{"formula": "heavily phosphorus-doped germanium layer (1×10²⁰ cm⁻³, starting thickness 100 nm) on gallium-doped material (1×10¹⁷ cm⁻³) after a 825 s hold at 680 °C", "xc": "VASP (PBE)", "surface active concentration C_act [10¹⁹ cm⁻³]": 6.61}